Calculated properties

* Cu in place of one Ni atom 1.4 Å below the Al-terminated NiAl(100) surface: r2SCAN+rVV10 on rescaled rev-vdW-DF2 geometries (remark: the same calculation in rev-vdW-DF2 missed its lab check on pure metals) segregation energy E_seg with respect to the same type of site at a depth of 4.3 Å (negative if this site is favoured) 0.02 eV